Simulation summary

MoV2C2 (R-3m) was studied in GGA-PBEsol, where its formation energy per atom equals -0.3 eV atom⁻¹. Ca2AuPd (Fm-3m) was studied in r²SCAN, where its formation energy per atom equals -0.8 eV atom⁻¹. Zr3Cu (P4/mmm) was studied in PET-OMat-S (machine-learned potential), where its formation energy per atom equals -0.1 eV atom⁻¹. Within GGA-PBEsol, CaAlSb (I4/mmm, No. 139) is found to have a formation energy per atom of -0.5 eV atom⁻¹. Within PET-OMat-S+D3(BJ) (machine-learned potential), AsSeBr (P6<sub>3</sub>mc, No. 186) is found to have a formation energy per atom of -0.4 eV atom⁻¹. Cd<sub>3</sub>Be<sub>3</sub>Se<sub>4</sub>Te<sub>2</sub> (P3m1, No. 156) was studied in r²SCAN+SOC, where its formation energy per atom equals -0.6 eV atom⁻¹. Within PET-OMat-S (machine-learned potential), Ti<sub>6</sub>CN<sub>5</sub> (P-3m1, No. 164) is found to have a formation energy per atom of -1.6 eV atom⁻¹. Within PBEsol+D3(BJ), K6Au4BrCl (I4/mmm) (remark: doubtful: it includes the strain energy of another functional's geometry) is found to have a formation energy per atom of -0.7 eV atom⁻¹. YTiO (P4/nmm, No. 129) was studied in rVV10, where its formation energy per atom equals -2.0 eV atom⁻¹. ZrNbN<sub>2</sub> (Pmma, No. 51) was studied in r²SCAN, where its formation energy per atom equals -1.6 eV atom⁻¹. AgAlSe2 (P3m1) was studied in HSE, where its formation energy per atom equals -0.7 eV atom⁻¹. Within SCAN, BaSr<sub>3</sub>Al<sub>8</sub> (P3m1, No. 156) (remark: doubtful: it includes the strain energy of another functional's geometry) is found to have a formation energy per atom of -0.2 eV atom⁻¹. Within r²SCAN+rVV10, NiPt3 (Pmmm) (remark: doubtful: it includes the strain energy of another functional's geometry) is found to have a formation energy per atom of 0.0 eV atom⁻¹. Hf<sub>3</sub>Co<sub>3</sub>Ni<sub>3</sub>In<sub>2</sub>Ga (Imm2, No. 44) was studied in GGA-PBEsol, where its formation energy per atom equals -0.4 eV atom⁻¹. In2Ga2Se3S (Pm) was studied in r²SCAN, where its formation energy per atom equals -0.6 eV atom⁻¹. Within DFT-LDA, ScPdAu4 (C2/m) is found to have a formation energy per atom of -0.5 eV atom⁻¹. HfNiSi (P4/nmm, No. 129) was studied in r²SCAN+rVV10, where its formation energy per atom equals -0.9 eV atom⁻¹. Within WC, Mg<sub>2</sub>SnHg<sub>3</sub>Se<sub>3</sub>Te<sub>3</sub> (Cm, No. 8) (remark: doubtful: it includes the strain energy of another functional's geometry) is found to have a formation energy per atom of -0.5 eV atom⁻¹. Hg<sub>2</sub>Zn<sub>2</sub>STe<sub>2</sub>Se (Pm, No. 6) was studied in HSE, where its formation energy per atom equals -0.5 eV atom⁻¹. Within GGA-PBEsol, LaAg<sub>2</sub> (I4/mmm, No. 139) is found to have a formation energy per atom of -0.2 eV atom⁻¹. Within MACE-MPA-0+D3(BJ) (machine-learned potential), SrOCl (C2/m, No. 12) is found to have a formation energy per atom of -2.5 eV atom⁻¹. Within r²SCAN, ZnAl<sub>6</sub>SiN<sub>8</sub> (P-42m, No. 111) is found to have a formation energy per atom of -1.4 eV atom⁻¹. Within SevenNet-l3i5 (machine-learned potential), InGe<sub>2</sub>Sb (I-42d, No. 122) is found to have a formation energy per atom of 0.1 eV atom⁻¹. BaSr<sub>4</sub>Te<sub>5</sub> (C2/m, No. 12) was studied in MACE-MPA-0 (machine-learned potential), where its formation energy per atom equals -1.8 eV atom⁻¹. In<sub>2</sub>LuAlSe<sub>4</sub>S<sub>2</sub> (P1, No. 1) was studied in r²SCAN+SOC, where its formation energy per atom equals -1.1 eV atom⁻¹. chalcopyrite zinc silicon phosphide (I-42d, No. 122) was studied in PET-MAD-S 1.6 (machine-learned potential), where its formation energy per atom equals -0.4 eV atom⁻¹. Experiment gives it a formation enthalpy of -123.9 kJ/mol. Sc<sub>2</sub>Au<sub>4</sub>Cu<sub>2</sub>B (I4/mmm, No. 139) was studied in r²SCAN+SOC, where its formation energy per atom equals -0.3 eV atom⁻¹. Au4Ge4BiSb3 (P3m1) was studied in HSE, where its formation energy per atom equals 0.1 eV atom⁻¹. Within r²SCAN+D3(BJ), Cs<sub>3</sub>RbTe<sub>2</sub> (P-4m2, No. 115) is found to have a formation energy per atom of -1.2 eV atom⁻¹. Cu2InScSe3S (P1) was studied in DFT-LDA (remark: doubtful: it includes the strain energy of another functional's geometry), where its formation energy per atom equals -0.7 eV atom⁻¹. Within HSE, InZr<sub>6</sub>Al (P4/mmm, No. 123) is found to have a formation energy per atom of -0.3 eV atom⁻¹. Sc2TiNbGe2 (P-4m2) was studied in LAK (remark: doubtful: it includes the strain energy of another functional's geometry), where its formation energy per atom equals -0.7 eV atom⁻¹.